First-principles data

bare Ru(0001), reaction Ru(dmbd)(CO)3 → Ru(dmbd)(CO)2* + CO* (Ru(dmbd)(CO)3 = tricarbonyl(2,3-dimethylbutadiene)ruthenium) at a full inhibitor layer of 3-hexyne (bound by hexyne → C6H9* + ½ H2; 3.2 per nm²), 1.57 nm² cell | r2SCAN+rVV10 | shorter forming-or-breaking Ru-C distance at the TS: 2.94 Å | longer active Ru-C distance in the transition state: 3.17 Å